[hybrid DFT (HSE06)] PbAgSeBr (P3m1, No. 156): theoretical band gap = 1.64 eV